Task: estimate the GGA-PBEsol result for a neutral Ge vacancy (next to 2 Ge, 4 Si, 4 Ti and 2 W) in WTiSiGe (Pmm2) (32-atom cell).
Answer: electronic density of states near the Fermi level (within about 0.4 eV) 0.540 states/eV per atom

Task: estimate the HSE06@PBE result for 4H-silicon carbide.
Answer: calculated electronic band gap 3.19 eV
Experiment gives SiC (P63mc) a band gap of 3.23 eV (4H, indirect).

Q: What does PBE+D3(BJ) give for Ga2TeS (#187)?
A: The B_0 is 31 GPa.

Task: estimate the WC result for the BaLa2HfO6 (001) surface (#14) (17.4 Å film).
Answer: IP 3.80 eV

Task: estimate the vdW-DF-C09 result for the (001) surface of MnP-type NiSi (Pnma) (5.5 Å film) (remark: doubtful: it includes the strain energy of another functional's geometry).
Answer: specific surface energy 2.52 J/m^2

Q: What does HSE give for the Na3LiAgCl3Br2 (100) surface (#44) (7.9 Å film)?
A: The calculated smallest direct gap is 4.126 eV.

Task: estimate the DFT-LDA result for the InAlN2 (110) surface (#122) (8.2 Å film).
Answer: E_vac − E_CBM 4.53 eV

Task: estimate the GGA-PBE result for N substituting for O (site 3 of 3) in Ta2O5 (Cmmm) (1 in 20).
Answer: a-axis lattice constant 3.865 Å, b-axis lattice constant 13.22 Å, c 3.895 Å, ⟨d_NN⟩ (dopant site, 2-fold coordination) 1.952 Å and relative variation of the volume per atom 0.569 %

Q: What does GGA-PBE give for P_{O} (next to 5 Ca and 1 Cd) in Ca3CdO4 (#65) (1 in 16)?
A: The total spin moment per cell is 1 Bohr magnetons and the largest atomic spin magnetic moment is 0.731 Bohr magnetons.

Q: What does GGA-PBE give for the Al2PAs (100) surface (#115) (13.9 Å film)?
A: The specific surface energy is 0.80 J/m^2.

Q: What does GGA-PBE give for Cu_{i}^{×} in In4Sb3As (#215) (32-atom cell)?
A: The calculated energy gap between occupied and unoccupied states is 0.000 eV.

Task: estimate the MACE-MPA-0 (machine-learned potential) result for the hexagonal tungsten mononitride (11-20) surface (#187) (10.0 Å film).
Answer: specific surface energy 2.25 J/m^2

Task: estimate the r²SCAN result for TlYS2 (#166).
Answer: a-axis lattice constant 4.018 Å and c 22.49 Å
In experiments on TlYS2 (R-3m), a = 4.04, c = 22.47 Å (alpha-NaFeO2 type).

Task: estimate the r2SCAN+D3(BJ) result for the alpha-strontium disilicide (001) surface (4.9 Å film).
Answer: specific surface energy 1.04 J/m^2

Task: estimate the GGA-PBEsol result for the Ca2In (010) surface (#62) (5.3 Å film) (remark: doubtful).
Answer: electronic density of states near the Fermi level (within about 0.2 eV) 0.728 states/eV per atom

Q: What does GGA-PBE give for Sb_{Sn} in TiSnO4 (#119) (1 in 5)?
A: The a-axis lattice constant is 3.903 Å, the c is 10.31 Å, the ⟨d_NN⟩ (dopant site, 6-fold coordination) is 2.015 Å and the relative variation of the volume per atom is 0.052 %.